DFT results

* freestanding (-111)-oriented monoclinic ZrO2 (P21/c) thin film with a thickness of 6 cation layers, with 2 H2O taken up on each face, doped with 1 La for Zr and 1 interstitial H per 44 Å² cell, dopants in the outermost cation layer: LDA on r2SCAN+rVV10 geometries (remark: not checked against measurements; sensitive to the arrangement of H) ΔE_vac(doped) − ΔE_vac(undoped) with ΔE_vac taken as dopant-side face minus far face -0.61 eV
* unsupported 6-cation-layer (111) slab cleaved from ferroelectric o-ZrO2 (Pca21), polar axis c, 1×2 cell, with 2 × (OH⁻ added on the positive face and H⁺ added on the negative face), doped with 2 Al for Zr and 1 O vacancy per 92 Å² cell, dopants in the middle layers: PBEsol on r2SCAN+rVV10 geometries (remark: not checked against measurements; sensitive to the arrangement of H; its sign can depend on which middle layer the dopants took) doping-induced change in the vacuum level difference (positive polar surface minus negative polar surface) 0.13 eV
* (0001) slab in vacuum with 7 cation layers cleaved from bulk wurtzite ZnO (space group P6_3mc), 2×2 cell, with 2 × (OH⁻ added on the positive face and H⁺ added on the negative face), doped with 2 N for O and 1 O vacancy per 36 Å² cell, dopants in the outermost cation layer at the polarization's negative face: r2SCAN on r2SCAN+rVV10 geometries (remark: not checked against measurements; sensitive to the arrangement of H) doping-induced change in the vacuum level difference (positive polar surface minus negative polar surface) -0.40 eV
* freestanding (-111)-oriented monoclinic HfO2 (P21/c) thin film with a thickness of 6 cation layers, with 2 H2O taken up on each face, doped with 1 Al for Hf and 1 interstitial H per 44 Å² cell, dopants in the second cation layer: LDA on r2SCAN+rVV10 geometries (remark: not checked against measurements; sensitive to the arrangement of H) ΔE_vac(doped) − ΔE_vac(undoped) with ΔE_vac taken as dopant-side face minus far face -0.13 eV
* a free-standing (100) film of 6 cation layers cut from polar orthorhombic (Pca21) Hf0.5Zr0.5O2, polar axis c, Hf and Zr in alternate planes, 1×2 cell, bare, doped with 1 Zn for Hf and 1 O vacancy per 51 Å² cell, dopants in the middle layers: LDA on r2SCAN+rVV10 geometries (remark: not checked against measurements; the doped film is only metastable; includes a rearrangement of a face; its sign can depend on which middle layer the dopants took) doping-induced shift in the vacuum-level offset (high-E_vac side minus low-E_vac side, as assigned before doping) 0.06 eV
* unsupported 6-cation-layer (010) slab cleaved from ferroelectric o-HfO2 (Pca21), polar axis c, 2×1 cell, bare, doped with 1 Ti for Hf per 53 Å² cell, dopants in the middle layers: r2SCAN on r2SCAN+rVV10 geometries (remark: not checked against measurements; its sign can depend on which middle layer the dopants took) doping-induced shift in the vacuum-level offset (high-E_vac side minus low-E_vac side, as assigned before doping) 0.02 eV